Computed values

Crystal & Space group & Method & Result \\
\hline
C10H17ON & P1 & r2SCAN+rVV10 & number of 2p electrons per nitrogen atom in filled states 3.6; barycentre of the filled part of the N 2p band referenced to the valence band edge E$_{v}$ -2.90 eV \\
ScNi$_{2}$IrB & P4/mmm & DFT (r2SCAN) & number of 3d electrons per scandium atom in filled states 1.8; DOS-weighted average of E − E$_{F}$ over occupied Sc 3d states -3.16 eV; number of 3d electrons per nickel atom in filled states 8.8; DOS-weighted average of E − E$_{F}$ over occupied Ni 3d states -2.41 eV; number of 5d electrons per iridium atom in filled states 8.0; DOS-weighted average of E − E$_{F}$ over occupied Ir 5d states -3.82 eV \\
C$_{8}$H$_{4}$ClN$_{2}$OTl & P2$_{1}$/c & r2SCAN+rVV10 & number of 3p electrons per chlorine atom in filled states 5.0; barycentre of the filled part of the Cl 3p band referenced to the valence band edge E$_{v}$ -3.37 eV \\
CaAu$_{11}$Sn & C2/m & DFT (r2SCAN) & number of 5d electrons per gold atom in filled states 9.8; DOS-weighted average of E − E$_{F}$ over occupied Au 5d states -4.46 eV; number of 5s electrons per tin atom in filled states 1.6; DOS-weighted average of E − E$_{F}$ over occupied Sn 5s states -8.21 eV; number of 5p electrons per tin atom in filled states 3.1; DOS-weighted average of E − E$_{F}$ over occupied Sn 5p states -4.37 eV \\